Simulation summary

When Gd3CuO6 (space group P-1) is calculated with r2SCAN+U, the volume per atom is 13 Å³/atom.

We ran r²SCAN on Zr₂CuSb₃ (space group P2₁/m) (no spin) and found that its ρ is 7.50 g/cc, its atomization energy per atom is 4.34 eV atom⁻¹ and its electronic DOS g(EF) is 0.347 per eV per atom.

We ran r²SCAN on Zn3V2O8 (space group Cmce) and found that its formation enthalpy is -2.2 eV atom⁻¹.

When AgCuZnSiS₄ (space group I4̄) is calculated with HSEsol, the volume per atom is 19 Å³/atom.

When Ni₁₇CuSn₄Te₂Se₂ (space group P4mm) is calculated with r²SCAN, the volume per atom is 14 Å³/atom.

When LaAcO₂ (space group R3̄m) is calculated with r²SCAN, the Wulff-averaged surface energy is 0.81 J/m², the relative area of the most exposed facet family in the Wulff construction is 31 %, the particle flatness (Wulff model) is 1.06, the elongation of the crystal's equilibrium form is 1, the ECS sphericity is 0.95 and the nanoparticle formation energy (size 5 nm) is -2.800 eV atom⁻¹.

When Nb₃Cu₂Tl₂ (space group P4/mmm) is calculated with r2SCAN+U, the incompressibility is 93 GPa.

When Sr₅NiPd₂Zn₂ (space group Pnma) is calculated with r²SCAN, the shear elastic modulus is 17 GPa and the elastic modulus is 43 GPa.

When Ca2ZnSn2O7 (space group Cmc21) is calculated with r2SCAN+rVV10, the volume per atom is 12 Å³/atom.

We ran r²SCAN on Ni₃Ga₂Al (space group Cmmm) and found that its formation enthalpy is -0.5 eV atom⁻¹.

When Nd₂MgNi₂ (space group P4/mbm) is calculated with r²SCAN, the volume per atom is 22 Å³/atom.

When LiSiSe₂ (space group P1̄) is calculated with r2SCANh, the computed direct gap Eg^dir is 2.90 eV, the computed band gap with SOC is 2.79 eV, the ρ is 3.45 g/cc and the signed distance to the hull of all other phases (positive above) is 11 meV atom⁻¹.

When the MgCr₃N₄(100) surface (space group P2₁/m) (slab: large) is calculated with RPBE, the ΔE_H (RPBE) is -0.42 eV, the ΔE_Cl (RPBE) is -0.95 eV and the RPBE adsorption energy of H relative to that of Cl is 0.52 eV.

We ran r2SCAN+rVV10 on the ordered Mg₀.₂₅Hg₀.₇₅Se(100) surface (space group P4̄3m) and found that its IP is 5.8 eV.

When Ca₃TeSeS (space group Imm2) is calculated with r2SCAN+rVV10, the volume per atom is 27 Å³/atom.

We ran r²SCAN on LuNb₃O₆ (space group R3̄) and found that its ρ is 6.33 g/cc, its signed distance to the hull of all other phases (positive above) is 116 meV atom⁻¹ and its atomization energy per atom is 6.89 eV atom⁻¹.

When Zn₃SeO₆ (space group R3̄) is calculated with r2SCAN+rVV10, the ρ is 5.96 g/cc, the signed distance to the hull of all other phases (positive above) is 35 meV atom⁻¹ and the atomization energy per atom is 3.74 eV atom⁻¹.

When Zr₄O₆(OH)₄·H₂O (space group C2/c) is calculated with HSE, the computed band-gap energy is 5.6 eV.

When Y₃O₃SeF (space group R3̄m) is calculated with r2SCAN+rVV10, the volume per atom is 16 Å³/atom.

When MgZr₆N₈ (space group Fm3̄m) is calculated with GGA-PBEsol, the incompressibility is 243 GPa.

We ran r2SCAN+rVV10 on the (011̄1) face of (CS₂)(S₁₂) (space group R3̄m) and found that its γ_surf is 0.1 J/m².

When the Sr₃LaSc₈O₁₆(101) surface (space group Pm) is calculated with r²SCAN, the γ_surf is 1.4 J/m².

We ran r2SCAN+rVV10 on the TeClF₅(21̄2) surface (space group P1) and found that its γ_surf is 0.1 J/m².

In experiments on KCl (sylvite, Fm-3m), the formation enthalpy is -435.9 kJ/mol (298 K). When KCl (space group Cmcm) is calculated with HSE06+D3, the formation enthalpy is -2.2 eV atom⁻¹.

When KCu2PSe4 (space group P3121) is calculated with r2SCAN+rVV10, the ρ is 4.65 g/cc, the signed distance to the hull of all other phases (positive above) is 29 meV atom⁻¹ and the atomization energy per atom is 3.40 eV atom⁻¹.

When HfInB (space group P6̄m2) is calculated with r2SCAN+rVV10, the ρ is 10.27 g/cc, the atomization energy per atom is 5.84 eV atom⁻¹ and the electronic DOS g(EF) is 0.406 per eV per atom.

We ran HSE on SrLuScGa₂OS₆ (space group P312) and found that its computed direct gap Eg^dir is 3.03 eV.

When BiGa₂S₄ (space group P4/nnc) is calculated with r²SCAN, the ρ is 4.53 g/cc, the signed distance to the hull of all other phases (positive above) is -34 meV atom⁻¹ and the atomization energy per atom is 3.54 eV atom⁻¹.

When NaOH·H₂O (space group Pbca) is calculated with r2SCAN+rVV10, the computed band-gap energy is 4.8 eV.

When the (103) surface of Nd5NSe4 (space group P-1) is calculated with r²SCAN (remark: on (103), N next to Nd, H to N), the NH₃ dissociated-state energy with the fragments next to each other (r2SCAN meta-GGA) is -1.07 eV.

When the (130) surface of Hf2ZrN4 (space group Cmcm) is calculated with r²SCAN, the γ_surf is 1.8 J/m².

When Mg₄MnTe₅ (space group I4̄) is calculated with HSE, the computed band-gap energy is 3.0 eV.